DFT results

| crystal | case | functional | remark | result |
|---|---|---|---|---|
| glassy GeS2 | reaction S-S + HCl → S-Cl + H-S of one molecule with one S-S bond, at one 2.06 Å bond picked as typical, with the attacked S bonded to 1 S and 1 Ge, and the leaving S to 1 S and 1 Ge at an angle of 94° to the bond, at the transition state | r2SCAN+rVV10 | a learned potential made the glass | imaginary wavenumber ν̃‡ with the spectator glass atoms fixed 74 1/cm; d(S_attacked–S_leaving) 2.13 Å; d(S–Cl) between the attacked atom and the Cl from the molecule 2.50 Å; d(Cl_molecule–H_transferred) 3.67 Å; S(leaving)–H(transferred) distance 1.36 Å |
| glassy Ta3N5 | reaction Ta-N + CH3OH → Ta-OCH3 + H-N of one molecule with one Ta-N bond, at one 2.11 Å bond picked for a low transition state, with the attacked Ta bonded to 6 N, and the leaving N to 4 Ta at angles of 95°, 119° and 148° to the bond, at the transition state | r2SCAN+rVV10 | a learned potential made the glass; other bonds change too; the attacked bond doesn't fully break | imaginary wavenumber ν̃‡ with the spectator glass atoms fixed 1281 1/cm; distance between the attacked Ta and the leaving N 2.21 Å; d(Ta–O) between the attacked atom and the O from the molecule 2.25 Å; d(O_molecule–H_transferred) 1.21 Å; N(leaving)–H(transferred) distance 1.36 Å |
| amorphous Si42C10O64 cell representing H-free SiOC with 9 at.% C | reaction Si-C + HBr → Si-Br + H-C of one molecule with one Si-C bond, at one 1.97 Å bond picked for a low product, with the attacked Si bonded to 3 O and 1 C, and the leaving C to 4 Si at angles of 100°, 110° and 111° to the bond, at the transition state | r2SCAN+rVV10 | the glass is a bond-switching model; other bonds change too; the highest of 2 saddles; a higher saddle may lie on the way | imaginary wavenumber ν̃‡ with the spectator glass atoms fixed 75 1/cm; distance between the attacked Si and the leaving C 2.22 Å; d(Si–Br) between the attacked atom and the Br from the molecule 2.62 Å; d(Br_molecule–H_transferred) 2.43 Å; C(leaving)–H(transferred) distance 3.28 Å |